Simulation summary

Formula	Case	Method	Remark	Vacuum-referenced highest occupied level of the unreacted slab [eV]	Position of the initial slab's lowest empty electronic state relative to E_vac [eV]	Highest occupied level of the slab relative to the vacuum level after the reaction and removal of any gaseous product [eV]
OH- and H-passivated Si(100)-2×1 with one of each per dimer, lined up on opposite sides of the dimer row	reaction O-H* + SiH2Cl2 → O-SiH2Cl* + HCl (first ligand exchange), A_cell = 1.18 nm²	r2SCAN+rVV10	its k-points omit Γ, so the gap may be too wide	-4.94	-3.39	-4.99